DFT results

Within HSE06+D3(BJ), TiSn3SSe7 (P3m1) (at 1 GPa) is found to have a theoretical smallest direct gap of 0.962 eV.